According to DFT-LDA, CsCl-type CoSi (biaxial ε∥ = +3.6%, (111) plane) has a density of states within about 0.2 eV of the Fermi energy of 0.865 states/eV per atom, an average Fermi velocity of 2.478 10⁵ m/s, a spin polarization P close to the Fermi level of -55.44 %, a largest on-site spin moment of 0.496 μB, an E_strain of 25.69 meV/atom and an average in-plane stress (tensile positive) of 11.13 GPa.
According to GGA-PBEsol, potassium lanthanum niobium oxide (KLaNb2O6) (P4/mmm) has a density of states within about 0.2 eV of the Fermi energy of 0.271 states/eV per atom.
At the LAK level, potassium lithium bismuth oxide (KLiBi2O6) (R3m) (in the KLiNb2O6 lattice) shows a density of states within about 0.2 eV of the Fermi energy of 0.992 states/eV per atom.
According to AM05, thorium platinum silicide (ThPt2Si2) (I4/mmm) has a density of states within about 0.2 eV of the Fermi energy of 0.493 states/eV per atom.
According to WC, hafnium vanadium selenide (HfVSe4) (Cmmm) has a density of states within about 0.2 eV of the Fermi energy of 0.651 states/eV per atom, a spin polarization P close to the Fermi level of 81.85 % and a largest on-site spin moment of 1.253 μB.
According to PW91, MoSi4C5 (P3m1) (+1.5% axial strain in the [0001] direction) has a density of states within about 0.2 eV of the Fermi energy of 0.176 states/eV per atom.
At the GGA-PBE level, ScRh3B (Pm-3m) shows a density of states within about 0.2 eV of the Fermi energy of 0.667 states/eV per atom, an unscreened plasma energy averaged over polarisation directions of 3.667 eV and an orientationally averaged ρλ figure of merit of 12.03 10⁻¹⁶ Ω m².
At the rSCAN level, WNbMoTaN4 (Pmm2) shows a density of states within about 0.2 eV of the Fermi energy of 0.385 states/eV per atom.
At the GGA-PBE level, tantalum silicide (Ta2Si) (I4/mcm) (biaxial ε∥ = +1.5%, (001) plane) shows a density of states within about 0.2 eV of the Fermi energy of 0.561 states/eV per atom.
According to GGA-PBEsol, zirconium platinum nickel silicide (ZrPtNi2Si4) (Pm) has a density of states within about 0.2 eV of the Fermi energy of 0.396 states/eV per atom.
At the GGA-PBEsol level, the Ni-Fe compound NiFe (P4/nmm) (biaxial ε∥ = -1%, (110) plane) shows a density of states within about 0.2 eV of the Fermi energy of 0.919 states/eV per atom, an average Fermi velocity of 3.009 10⁵ m/s, a spin polarization P close to the Fermi level of -39.76 % and a largest on-site spin moment of 2.509 μB. In experiments on unstrained Fe0.5Ni0.5 (alloy, Fm-3m), the ordered moment is 2.54 μB (single crystal, for Fe, 300 K, disordered, neutron scattering).
At the GGA-PBEsol level, manganese niobium germanide (MnNbGe2) (P2_1) shows a density of states within about 0.2 eV of the Fermi energy of 0.539 states/eV per atom, a spin polarization P close to the Fermi level of 6.29 % and a largest on-site spin moment of 2.226 μB.